cubic MgAg6Cl8 (magnesium silver chloride) in Fm-3m; PBEsol; electron effective mass 0.28 m_e
Zn6SeTe5 in P3m1; optB88-vdW; electron effective mass 0.11 m_e